Ca₄Pd₃Cu (space group Pmm2) / r2SCAN / K_0 50 GPa
Sr3Zn2Ga4 (space group C2/m) / r2SCAN / K_0 41 GPa
ZrPt₈ (space group I4/mmm) / r2SCAN / K_0 254 GPa
Rh2Zn4GeSi (space group P-6m2) / r2SCAN / K_0 145 GPa
Ti₆ZnBi (space group Pm3̄) / r2SCAN / K_0 103 GPa
Sr2Au2Sn (space group Immm) / r2SCAN / K_0 53 GPa
Y5ScN6 (space group C2/m) / r2SCAN / K_0 174 GPa
Ba₄CaB₃N₆ (space group Im3̄m) / r2SCAN / K_0 76 GPa